First-principles data

- Ti2MnSi2 [P4/mbm]: r2SCAN meta-GGA shortest Si–Si distance 2.35 Å, Mn–Si nearest-neighbor distance 2.49 Å, Ti–Si nearest-neighbor distance 2.53 Å
- TlPuSiS4 [P-1, no. 2]: r2SCAN+rVV10 Si–S nearest-neighbor distance 2.10 Å, Pu–S nearest-neighbor distance 2.82 Å, Tl–S nearest-neighbor distance 3.21 Å